Simulation summary

Calculations on substitutional N at the O site in a-InGaZnO with In:Ga:Zn = 1:1:4 (O site, original bond lengths 1.83 Å (Ga), 1.98 Å (Zn), 2.05 Å (In)) with HISS (remark: a learned potential made the glass; not checked against measurements, and a related check on crystals missed; a single hole may be bound too weakly; one site in one model; includes a lasting rearrangement of the glass) yield an effective correlation energy U of 0.09 eV. Calculations on Zr on La's site next to interstitial H in hexagonal La2O3 (space group P-3m1) (charge +1, spin 1/2, about C1 symmetry, nucleus: O with 1 H at 1.02 Å and 5 La at 2.47 to 2.94 Å, 1.02 Å from the atom with the most spin) with HSE06 (remark: this charge is never the stable one) yield a smallest-magnitude principal value of the ¹⁷O hyperfine tensor of -97.9 MHz, a ¹⁷O principal hyperfine coupling constant (middle by magnitude) of -98.1 MHz, a ¹⁷O HFC principal value Aii (greatest in magnitude) of -148 MHz and a core-polarization contribution to the ¹⁷O isotropic hyperfine coupling constant of 12.4 MHz.